{"formula": "Ba2Cu7(AsO4)6", "sg": "P-1", "xc": "r2SCAN+U with independent particles and r2SCAN+U's gap, at 589 nm", "optical birefringence at λ = 589 nm (provided ħω is below the direct bandgap)": 0.233, "real part of the refractive index at 589 nm (provided the direct gap exceeds the photon energy)": 2.18}
{"formula": "ScAlN2", "sg": "Pna2_1", "xc": "r2SCAN with independent particles and HSE06's gap, at 589 nm", "optical birefringence at λ = 589 nm (provided ħω is below the direct bandgap)": 0.040, "real part of the refractive index at 589 nm (provided the direct gap exceeds the photon energy)": 2.30}
{"formula": "Y3Ge6N11", "sg": "P4bm", "xc": "r2SCAN with independent particles and HSE06's gap, at 589 nm", "optical birefringence at λ = 589 nm (provided ħω is below the direct bandgap)": 0.016, "real part of the refractive index at 589 nm (provided the direct gap exceeds the photon energy)": 2.30}
{"formula": "spinel Ni2GeO4", "xc": "r2SCAN+U with independent particles and r2SCAN+U's gap, at 589 nm", "optical birefringence at λ = 589 nm (provided ħω is below the direct bandgap)": 0.009, "real part of the refractive index at 589 nm (provided the direct gap exceeds the photon energy)": 2.14}
{"formula": "scheelite-type SrMoO4", "sg": "I41/a", "xc": "r2SCAN with independent particles and HSE06's gap, at 589 nm", "optical birefringence at λ = 589 nm (provided ħω is below the direct bandgap)": 0.047, "real part of the refractive index at 589 nm (provided the direct gap exceeds the photon energy)": 2.02}
{"formula": "KTaOBr4", "sg": "C2", "xc": "r2SCAN with independent particles and HSE06's gap, at 589 nm", "optical birefringence at λ = 589 nm (provided ħω is below the direct bandgap)": 0.185, "real part of the refractive index at 589 nm (provided the direct gap exceeds the photon energy)": 2.10}
{"formula": "InAlN2", "sg": "Pna21", "xc": "r2SCAN+rVV10 with independent particles and HSE06's gap, at 589 nm", "optical birefringence at λ = 589 nm (provided ħω is below the direct bandgap)": 0.067, "real part of the refractive index at 589 nm (provided the direct gap exceeds the photon energy)": 2.36}
{"formula": "CaSi2O5", "sg": "Pbam", "xc": "r2SCAN with independent particles and HSE06's gap, at 589 nm", "optical birefringence at λ = 589 nm (provided ħω is below the direct bandgap)": 0.032, "real part of the refractive index at 589 nm (provided the direct gap exceeds the photon energy)": 1.77}
{"formula": "elpasolite Rb2KGaF6", "sg": "Fm-3m", "xc": "r2SCAN with independent particles and HSE06's gap, at 589 nm", "optical birefringence at λ = 589 nm (provided ħω is below the direct bandgap)": 0.000, "real part of the refractive index at 589 nm (provided the direct gap exceeds the photon energy)": 1.43}
{"formula": "gamma-MgH2", "sg": "Pbcn", "xc": "r2SCAN with independent particles and HSE06's gap, at 589 nm", "optical birefringence at λ = 589 nm (provided ħω is below the direct bandgap)": 0.019, "real part of the refractive index at 589 nm (provided the direct gap exceeds the photon energy)": 1.92}
{"formula": "Bi2Ge3O9", "sg": "P6_3/m", "xc": "r2SCAN with independent particles and HSE06's gap, at 589 nm", "optical birefringence at λ = 589 nm (provided ħω is below the direct bandgap)": 0.029, "real part of the refractive index at 589 nm (provided the direct gap exceeds the photon energy)": 1.91}
{"formula": "Ga3AlN4", "sg": "Pm", "xc": "r2SCAN with independent particles and G0W0's gap, at 589 nm", "optical birefringence at λ = 589 nm (provided ħω is below the direct bandgap)": 0.028, "real part of the refractive index at 589 nm (provided the direct gap exceeds the photon energy)": 2.17}
{"formula": "hexagonal YGaO3", "sg": "P63cm", "xc": "r2SCAN with independent particles and HSE06's gap, at 589 nm", "optical birefringence at λ = 589 nm (provided ħω is below the direct bandgap)": 0.007, "real part of the refractive index at 589 nm (provided the direct gap exceeds the photon energy)": 1.94}
{"formula": "Y4O4S3", "sg": "Cm", "xc": "r2SCAN with independent particles and HSE06's gap, at 589 nm", "optical birefringence at λ = 589 nm (provided ħω is below the direct bandgap)": 0.758, "real part of the refractive index at 589 nm (provided the direct gap exceeds the photon energy)": 2.46}
{"formula": "MgGa2SiN4", "sg": "I-42m", "xc": "r2SCAN with independent particles and G0W0's gap, at 589 nm", "optical birefringence at λ = 589 nm (provided ħω is below the direct bandgap)": 0.019, "real part of the refractive index at 589 nm (provided the direct gap exceeds the photon energy)": 2.11}
{"formula": "LiSi2N3", "sg": "Cmc2_1", "xc": "r2SCAN with independent particles and G0W0's gap, at 589 nm", "optical birefringence at λ = 589 nm (provided ħω is below the direct bandgap)": 0.025, "real part of the refractive index at 589 nm (provided the direct gap exceeds the photon energy)": 1.93}